DFT results

We ran r2SCAN+rVV10 on a C atom (bonded to H, C and S, and to Al of the surface; one of 2 alike) of intact adsorbed thiophene on bare NiAl(110) (coverage 1.08 per nm²) and found that its bond distance R(C–H) is 1.09 Å, its r(C-C) is 1.48 Å, its bond distance R(C–S) is 1.83 Å, its bond length between adsorbate C and surface Al is 2.05 Å and its perpendicular height above the outermost heavy atom of the adsorbate-free substrate is 2.0 Å. When a C atom (bonded to 2 H, C and I) of intact adsorbed EtI on hydroxylated monoclinic HfO2(-111), with 2.3 terminal OH and 2.3 bridging OH per nm² (coverage 0.76 per nm²) is calculated with r2SCAN+rVV10, the bond distance R(C–H) is 1.09 Å, the r(C-C) is 1.50 Å, the bond distance R(C–I) is 2.18 Å and the perpendicular height above the outermost heavy atom of the adsorbate-free substrate is 1.9 Å. When a C atom (bonded to H, N and C, and to Mo of the surface; one of 2 alike) of intact adsorbed imidazole on bare Mo(110) slab (coverage = 0.89/nm2) is calculated with r2SCAN+rVV10, the bond distance R(C–H) is 1.08 Å, the bond distance R(C–N) is 1.42 Å, the r(C-C) is 1.46 Å, the bond length between adsorbate C and surface Mo is 2.14 Å and the perpendicular height above the outermost heavy atom of the adsorbate-free substrate is 2.1 Å. We ran r2SCAN+rVV10 on a surface C atom (bonded to 3 H, and to C of the adsorbate; 1.2 Å below the adsorbate-free surface's top heavy atom) beside reacted butanal (turned into C5H11O (with CH3 from the slab, on Si)) on trimethylsilylated α-cristobalite SiO2(101) (2.4 OSiMe3/nm², 2.4 OH/nm²) (coverage = 0.61/nm2) (remark: one of several forms of this termination; other products may be lower) and found that its bond distance R(C–H) is 1.09 Å and its C–C bond distance to the adsorbed species is 1.52 Å. We ran r2SCAN+rVV10 on a C atom (bonded to 3 H and C) of gaseous trimethyl(methylcyclopentadienyl)platinum (Pt(MeCp)Me3) (single molecule in vacuum) and found that its bond distance R(C–H) is 1.09 Å and its r(C-C) is 1.49 Å. We ran r2SCAN+rVV10 on a C atom (in C8H8O2Ru; bonded to H, 2 C and Ru; C-C 1.41 to 1.45 Å, C-Ru 2.19 Å; one of 2 alike) of the adsorbed product of the step Ru(chd)(CO)3 → Ru(chd)(CO)2* + CO (chd = 1,3-cyclohexadiene) on hydroxylated alpha-phase Al2O3 (0001) with 15.3 × 10¹⁴ bridging OH groups per cm² (coverage = 0.73/nm2) (remark: the product may have lower forms) and found that its bond distance R(C–H) is 1.08 Å and its perpendicular height above the outermost heavy atom of the adsorbate-free substrate is 3.7 Å. When a C atom (bonded to H and 2 C, and to Ir of the surface; one of 4 alike) of intact adsorbed benzotriazole on bare Ir(111) slab (coverage = 0.98/nm2) is calculated with r2SCAN+rVV10, the bond distance R(C–H) is 1.09 Å, the shortest C–C bond length is 1.43 Å, the longest C–C bond length is 1.49 Å, the bond length between adsorbate C and surface Ir is 2.19 Å and the perpendicular height above the outermost heavy atom of the adsorbate-free substrate is 2.2 Å. When a C atom (in C5H5Mg; bonded to H, 2 C and Mg; one of 2 alike) of the adsorbed product of the step N-H* + MgCp2 → N-Mg(C5H5)* + CpH on (0001) face of beta-Si3N4 bearing 6.0 NH2 and 6.0 NH species per square nanometre (coverage = 0.67/nm2) is calculated with r2SCAN+rVV10 (remark: the product may have lower forms), the bond distance R(C–H) is 1.08 Å, the shortest C–C bond length is 1.41 Å, the longest C–C bond length is 1.44 Å, the bond distance R(C–Mg) is 2.33 Å and the perpendicular height above the outermost heavy atom of the adsorbate-free substrate is 2.1 Å. We ran r2SCAN+rVV10 on a C atom (bonded to H, N and 2 C; C-N 1.45 Å, C-C 1.52 to 1.53 Å) of gaseous N,N'-diisopropyl-N'',N''-dimethylguanidine (Hguan) (single molecule in vacuum) and found that its bond distance R(C–H) is 1.11 Å. We ran r2SCAN+rVV10 on a C atom (in CH3; bonded to 3 H, and to Si of the surface; one of 2 alike) of reacted InMe3 (split into CH3In (on Ge) and 2 × CH3 (on Si)) on H/Si0.5Ge0.5(100)-(2×1) with two H per dimer, one on each atom (coverage = 0.82/nm2) (remark: one random arrangement of the alloy; other products may be lower) and found that its bond distance R(C–H) is 1.09 Å, its bond length between adsorbate C and surface Si is 1.90 Å and its perpendicular height above the outermost heavy atom of the adsorbate-free substrate is 1.8 Å. When a C atom (bonded to H and 2 N, and to W of the surface) of intact adsorbed imidazole on bare W(110) slab (coverage = 0.88/nm2) is calculated with r2SCAN+rVV10, the bond distance R(C–H) is 1.10 Å, the C-N bond length (min) is 1.46 Å, the longest C–N bond is 1.51 Å, the bond length between adsorbate C and surface W is 2.21 Å and the perpendicular height above the outermost heavy atom of the adsorbate-free substrate is 2.0 Å. We ran r2SCAN+rVV10 on a C atom (in CH3Cl2Si; bonded to 3 H and Si) of reacted SiMeCl3 (split into CH3Cl2Si (on Si) and Cl (on Si)) on clean Si(100)-p(2×2) with buckled dimers (coverage = 0.85/nm2) (remark: other products may be lower) and found that its bond distance R(C–H) is 1.09 Å, its bond distance R(C–Si) is 1.85 Å and its perpendicular height above the outermost heavy atom of the adsorbate-free substrate is 3.1 Å. We ran r2SCAN+rVV10 on a C atom (bonded to H and 2 C; the highest in binding energy of 3 such; one of 3 alike) of gaseous triphenylbismuth (BiPh3) (single molecule in vacuum) and found that its bond distance R(C–H) is 1.08 Å and its r(C-C) is 1.39 Å. We ran r2SCAN+rVV10 on a C atom (bonded to 3 H and C; one of 4 alike) of intact adsorbed SiH2(NEt2)2 on Si-terminated bare CoSi2(111) surface (outermost trilayer Si-Co-Si) (coverage = 0.91/nm2) (remark: partly dissociated, with a bond stretched by over 18%; at best metastable, as a reacted form is lower) and found that its bond distance R(C–H) is 1.09 Å, its r(C-C) is 1.51 Å and its perpendicular height above the outermost heavy atom of the adsorbate-free substrate is 3.0 Å. We ran r2SCAN+rVV10 on a C atom (bonded to 3 H and N; one of 4 alike) of intact adsorbed SiMe2(NMe2)2 on pristine AlN(10-10) (coverage = 1.08/nm2) (remark: at best metastable, as a reacted form is lower) and found that its bond distance R(C–H) is 1.09 Å, its bond distance R(C–N) is 1.50 Å and its perpendicular height above the outermost heavy atom of the adsorbate-free substrate is 2.7 Å. When a C atom (in a molecule with no bond to the surface; bonded to 3 H and Si; one of 3 alike) of intact adsorbed SiMe3(NMe2) on amorphous InGaZnO4 with 6.9 OH groups/nm² (coverage = 0.86/nm2) is calculated with r2SCAN+rVV10 (remark: one small patch, and a learned potential made the glass; the surface is metastable, as it has a lower form), the bond distance R(C–H) is 1.09 Å, the bond distance R(C–Si) is 1.87 Å and the perpendicular height above the outermost heavy atom of the adsorbate-free substrate is -0.6 Å. When a C atom (bonded to H, 2 C and Ru; the higher in binding energy of 2 such; one of 4 alike) of gaseous bis(ethylcyclopentadienyl)ruthenium (Ru(EtCp)2) (single molecule in vacuum) is calculated with r2SCAN+rVV10, the bond distance R(C–H) is 1.08 Å, the r(C-C) is 1.43 Å and the bond distance R(C–Ru) is 2.18 Å. We ran HSE06 at r2SCAN's lattice on a H–C defect pair (H_i–C_i) in diamond (carbon) (defect charge -1, Cs point symmetry) and found that its bond length r(C–H) in the defect centre is 1.014 Å. When a C atom (in CH2O; bonded to 2 H and O, and to Ru of the surface) of the adsorbed product of the step OMe* → H2C=O* + H* (earlier: OMe is adsorbed alone) on bare Ru(0001) slab (coverage = 0.99/nm2) is calculated with r2SCAN+rVV10 (remark: the product may have lower forms), the bond distance R(C–H) is 1.10 Å, the bond distance R(C–O) is 1.40 Å, the bond length between adsorbate C and surface Ru is 2.12 Å and the perpendicular height above the outermost heavy atom of the adsorbate-free substrate is 2.0 Å. We ran r2SCAN+rVV10 on a C atom (bonded to H and 2 C; one of 3 alike) of gaseous tris(acetylacetonato)cobalt (Co(acac)3) (isolated molecule) and found that its bond distance R(C–H) is 1.08 Å and its r(C-C) is 1.40 Å. We ran r2SCAN+rVV10 on a C atom (in C7H12NOZr; bonded to H, 2 C and Zr; one of 5 alike) of the adsorbed product of the step O-Zr(C5H5)(NMe2)2* + H2O → O-Zr(C5H5)(NMe2)(OH)* + HNMe2 (earlier: ZrCp(NMe2)3 binds at O-H and loses NMe2 as HNMe2) on (-111)-oriented monoclinic ZrO2 after surface hydroxylation (4.5 × 10¹⁴ OH/cm² in bridging sites) (coverage = 0.75/nm2) (remark: the product may have lower forms) and found that its bond distance R(C–H) is 1.08 Å, its shortest C–C bond length is 1.41 Å, its longest C–C bond length is 1.42 Å, its bond distance R(C–Zr) is 2.58 Å and its perpendicular height above the outermost heavy atom of the adsorbate-free substrate is 3.6 Å. We ran r2SCAN+rVV10 on a C atom (bonded to H, O and 2 C) of intact adsorbed iPrOH on bare Rh(111) slab (coverage = 1.01/nm2) and found that its bond distance R(C–H) is 1.11 Å, its bond distance R(C–O) is 1.46 Å, its r(C-C) is 1.51 Å and its perpendicular height above the outermost heavy atom of the adsorbate-free substrate is 3.0 Å. We ran r2SCAN+rVV10 on a C atom (bonded to 2 H, O and C; one of 2 alike) of gaseous diethyl ether (Et2O) (single molecule in vacuum) and found that its bond distance R(C–H) is 1.10 Å, its bond distance R(C–O) is 1.41 Å and its r(C-C) is 1.51 Å. We ran r2SCAN+rVV10 on a C atom (in C2H5Ga; bonded to 3 H and C) of reacted GaEt3 (split into C2H5Ga (on Ni) and 2 × C2H5 (on Si)) on bare NiSi(010), in the setting Pnma, whose b is the shortest axis (coverage 0.89 per nm²) (remark: the thin slab distorts; the surface is metastable, as it has a lower form; other products may be lower) and found that its bond distance R(C–H) is 1.09 Å, its r(C-C) is 1.53 Å and its perpendicular height above the outermost heavy atom of the adsorbate-free substrate is 3.9 Å.